orthorhombic RhSi2 [Cmce], neutral point defect V_Si (4-fold site), Si-rich case, periodic cell with 48 atoms | r2SCAN+D3(BJ) (remark: doubtful) | formation enthalpy 1.92 eV
rhombohedral Ba2La2NiTe2O12 [R-3], neutral point defect V_O (next to 1 Te), 38-atom simulation cell, with respect to the elemental phases | r2SCAN+rVV10 (remark: doubtful: it includes the strain energy of another functional's geometry) | formation enthalpy 2.82 eV